Diffusion of interstitial argon in titanium trialuminide [I4/mmm, #139] (in its equilibrium configuration Ar kicks out a host Al and occupies its site, at the rate-limiting transition state for 3D diffusion, Ar coordinated by 3 Al and 2 Ti, host Al displaced off-lattice) was studied in DFT-r2SCAN (remark: rough, from a coarse k-mesh), where its V_rel equals 30.6 Å^3.
The Re(Si) defect in 4H-silicon carbide (4H, Si(h) site, charge state +1, 2 unpaired electrons, free-carrier scattering neglected, defect concentration 1×10²⁰ cm⁻³, directionally averaged) was studied in r²SCAN + T-matrix and Boltzmann transport (remark: this method missed its lab check on dopants that give free carriers; leaves out scattering by the defect's spin or reorientation), where its lattice thermal conductivity κ_L at 300 K in the mass-only approximation for defect scattering equals 139 W/(m·K).
Within PBE0-D3(BJ)/SMD//B3LYP-D4, the Si(OSiH3)3-H cluster (model of silicon's native oxide) with its Si-H bond oxidized by Cl2 in water (oxidation in a single elementary step, 1 molar etchant, 3 more waters included explicitly) (remark: this method missed its lab check) is found to have a ΔG of the reactant complex vs. separated reactants (25 °C) of 37.6 kJ mol⁻¹, a Gibbs energy of the transition state relative to the separated reactants (Si-O forms, H-Cl forms, Si-H breaks, Cl-Cl breaks and H transfer, 25 °C) of 62.5 kJ/mol and a G(product complex) − G(separated reactants) at 25 °C of -302.4 kJ mol⁻¹.
Within HSE06-D3//r²SCAN+rVV10, SiH3(NMe2) adsorbed on α-quartz SiO2(0001) with 9.7 F per nm² (undissociated, 0.70 molecules/nm²) (remark: not checked against measurements) is found to have an E_ads (negative for stable adsorption) of -0.33 eV.
An O atom (bonded to 3 In and 1 Ga at 1.89 to 2.23 Å) in non-crystalline In–Ga–Zn oxide with [In]:[Ga]:[Zn] = 2:3:1 (pristine structure from quench run 3) was studied in LAK on r²SCAN geometries (remark: such values missed their lab check; a learned potential made the glass), where its ¹⁷O C_Q equals -2.42 MHz.
A nearest-neighbor V(O)–Mg(Hf) pair in HZO [Pc, #7] (O site, 2 Hf + 1 Zr neighbours at a mean 2.11 Å, net moment 1 μB at charge -1 and 0 μB at charge -2, metastable form at charge -2) was studied in DFT-r2SCAN (remark: the host also self-traps holes; such values missed their lab check), where its free-to-bound emission linewidth at 0 K (hole capture in charge state -2) equals 0.48 eV.
Within r²SCAN+rVV10, the reaction Si-C + HBr → Si-Br + H-C of one molecule with one Si-C bond in a-SiC:H with 42 at.% H (modeled as Si40C44H60) (at one 1.89 Å bond picked for a low product, with the attacked Si bonded to 4 C, and the leaving C to 1 H and 3 Si at angles of 84°, 113° and 116° to the bond, with the molecule beside it, before it reacts) (remark: the glass is a bond-switching model) is found to have a distance between the attacked Si and the leaving C of 1.89 Å, a distance between the attacked Si and the Br of the molecule of 5.75 Å, a Br–H distance (Br from the molecule, H the transferred atom) of 1.43 Å and a distance d(C–H) between the leaving and transferred atoms of 5.65 Å.
The Fe(i) defect in rhombohedral lanthanum aluminate [R-3c, #167] was studied in r²SCAN with HSE06 band edges (remark: a lower state may be missing; such peaks were too low in GaN), where its PL peak position for radiative hole capture by the +1 charge state equals 2.00 eV.
CH3O on O/Mo(110) at an O precoverage of 8.0 atoms/nm² (supercell area of 1.12 nm²) was studied in rev-vdW-DF2, where its minimum adsorbate–surface O–Mo distance equals 2.11 Å, its internal C-H bond length of the adsorbate equals 1.10 Å and its internal C-O bond length of the adsorbate equals 1.45 Å.
Within LAK on r²SCAN geometries, an O atom (bonded to 4 In; 3.36 Å from the defect) at an O vacancy holding one H (charge +1; as H on metal; the missing O was bonded to 4 In; nearest metals In at 2.3 Å, In at 2.4 Å, In at 2.5 Å, In at 2.5 Å and In at 3.0 Å) in am-In2O3 (remark: such values missed their lab check; a learned potential made the glass) is found to have a ¹⁷O C_Q of 1.71 MHz.
Within optB88-vdW on rev-vdW-DF2 geometries, an ordered monolayer of the sulfonic acid C10H5F17O3S (R-SO3H → RSO3* + ½ H2, R = 1H,1H,2H,2H-perfluorodecyl) on unmodified TiN (100) surface (coverage 3.2 molecules nm⁻², 2 per surface cell) (remark: this kind of calculation missed its lab check; such changes were mostly too negative; noisy by about 0.05 eV) is found to have a work-function modification Δϕ due to the coating of 2.18 eV.
Within rev-vdW-DF2, adsorbed CHCHN on Al-terminated Ni2Al3(10-11) is found to have a q_ads (Bader) of -2.40 e, a ΔΦ (after minus before adsorption) at one adsorbate per 1.21 nm² of -0.08 eV and a highest harmonic vibrational frequency of the adsorbate of 2994 cm⁻¹.
Vacancy-mediated tin diffusion in trinickel silicide [Pm-3m, #221] (Sn_Ni + V_Ni start, lowest-energy pair with Sn on the Si site, rich limits from the elemental phases or spontaneous vacancy formation, competing phases ignored) was studied in RPBE on r²SCAN geometries (remark: the same calculation in r2SCAN missed its lab check; an upper bound; diffusion in real samples may be far faster), where its activation energy of diffusion with equilibrium vacancies, Ni-rich equals 1.97 eV and its activation energy of diffusion with equilibrium vacancies, Si-rich equals 1.40 eV.
Within DFT-PBEsol, the band of the antisymmetric Hf-O stretch of O bonded to three Hf and Ru (mixed with the Hf-O stretch of O bonded to two Hf and Ru; the lower in wavenumber of 2 such; 2 modes per cell) at the reacting site after the step O-H* + RuCp2 → O-Ru(C5H5)* + CpH on hydroxylated (-111) surface of monoclinic HfO2 with 2.3 terminal OH/nm² and 2.3 bridging OH/nm² (1.3 nm² surface cell) (remark: such values missed their lab check in r2SCAN+rVV10; the product may have lower forms) is found to have an intensity-weighted centroid of the harmonic frequencies of 547 cm⁻¹.
oxygen interstitial (O_i) in amorphous Ga-Zn oxide with Ga:Zn = 1:2 was studied in HISS (remark: a learned potential made the glass; not checked against measurements; it may sooner change its charge at most sites; a lower hop is often missed), where its standard deviation over sites of the lowest single-hop barrier (charge 0, the O-O bond passes to another pair of O) equals 0.39 eV.
Within DFT-r2SCAN, zirconia [P21/c, #14] (baddeleyite cell with a < b < c and β = 99°, tensile strain along [001] under uniaxial-stress conditions) (remark: this method missed its lab check; the functionals may not fail in the same way; the crystal gives way abruptly) is found to have an ideal tensile strength (ITS, first local maximum in true stress) of 15.7 GPa.
Within a mean-field microkinetic model on optB88-vdW//rev-vdW-DF2 (worse than guessing on published processes), CoSi2 thermal ALD (substrate: Si-terminated CoSi2(111), first pulse: Co(tmeda)Cl2, second pulse: Si2H6) (doses: 10 Pa for 2 s then 100 Pa for 10 s, with 5 s purges, tmeda: tetramethylethylenediamine) (remark: this model missed its lab check; growth from the precursor alone may be false; the precursor already loosens a ligand as it lands; the model has no sink for the precursor's carbon, so any that stays limits growth; some by-products' volatility is assumed; saturation is unsure, as dense layers rebuild the surface; self-limited growth; the amount may depend on the film's assumed reach) is found to have a net areal density of Co atoms added per cycle at 400 °C of 22 atoms/nm².
The reaction CH3(g) + H* → CH4(g) (abstraction by a radical) at a surface Si atom on H-passivated Si(111) (1.15 nm² supercell) was studied in r²SCAN+rVV10 (remark: not checked against measurements), where its adsorption energy of the reactant before it reacts (negative values mean binding) equals -0.08 eV, its E_rxn (separated products vs. separated reactants) equals -1.19 eV, its reaction energy to the adsorbed product state, referenced to the separated reactants, before desorption equals -1.27 eV and its E_des (product) equals 0.08 eV.
Within DFT (LDA), selenium-substituted Zn0.67Mg0.33O in the wurtzite structure at an anion-site concentration of 2.08% (cell relaxed to zero stress, single Zn32Mg16O47Se SQS, all units switched together via the layered hexagonal phase) (remark: not checked against measurements) is found to have a ferroelectric switching energy barrier of 71.8 meV per formula unit, an energy of the switched state relative to the initial state, with the dopant sites unchanged of 8.2 meV per formula unit and a P_s along c (ΔP/2) of 82.8 μC/cm².
The Pb(Si) defect in beta-silicon nitride (charge -1, spin 1/2, about Cs symmetry, nucleus: Si with 4 N at 1.65 to 1.76 Å, 3.04 Å from the atom with the most spin, mean of 2 alike) was studied in DD-PBE0 on HSE06 geometries (remark: this charge is never the stable one), where its ∫(ρ↑ − ρ↓) dV over the atom's Voronoi cell equals 0.003 electrons.
gaseous Ge(OH)(iPr-amd) (name: (N,N'-diisopropylacetamidinato)(hydroxo)germanium) was studied in binary-encounter-Bethe (BEB) theory on Hartree-Fock orbitals with an ωB97M-V threshold (remark: not checked against measurements), where its total electron ionization cross section at 50 eV equals 26.7 Å², its total electron ionization cross section at 70 eV equals 28.6 Å², its total electron ionization cross section at 100 eV equals 28.1 Å², its total electron ionization cross section at 200 eV equals 22.5 Å², its total electron ionization cross section at 500 eV equals 13.2 Å² and its total electron ionization cross section at 1000 eV equals 8.04 Å².
An N atom (bonded to 4 Ga at 1.89 to 1.99 Å; 3.2 Å from the defect's centre; 1.6 Å into the GaN from the interface at the Ga face (0001) of GaN) at an N vacancy with added H (charge +2; 1.4 Å into the GaN from the interface at the Ga face (0001) of GaN) in a stack of commensurately strained Al0.25Ga0.75N on (0001) GaN was studied in PBEsol ΔSCF on HSE06 geometries (remark: atoms' shifts narrowly missed their lab check; one small model of the interface; the alloy is an ordered stand-in; the passivant doesn't stay bonded at the defect), where its change in the same atom's N 1s binding energy on introducing the defect equals 0.79 eV, its N 1s ΔBE, initial-state part (with defect minus without, same atom) equals 0.86 eV and its final-state contribution to the N 1s core-level shift relative to the same atom without the defect equals -0.07 eV.
Within r²SCAN-D4/SMD//B3LYP-D4 with no outer waters, the aqueous conversion of [Co(C10H12N2O8)]⁻ (octahedral, singlet, ligand bound by 2 amine N and 4 carboxyl O) to [Co(C10H12N2O8)(H2O)]⁻ (octahedral, singlet, ligand bound by 2 amine N and 3 carboxyl O) (balanced by liquid water; ligand, in any protonation state: ethylenediaminetetraacetate) (remark: not checked against measurements) is found to have a standard Gibbs free energy change at 25 °C of 29.1 kJ mol⁻¹.
Within RPBE at r²SCAN's lattice, a nearest-neighbor O(i)–Hf(Y) pair in cubic yttrium oxide (charge -2, C1 symmetry, local vibrational mode: the 2nd highest of 3) (remark: its lab check passed, but had no case like this; may lie within the host's longitudinal optical band) is found to have a harmonic frequency ω of 629 cm⁻¹.